First-principles data

At the r²SCAN level, Hf2ScSb [Cmcm] shows a worst-axis ρ_0λ of 35.0 ×10⁻¹⁶ Ω m².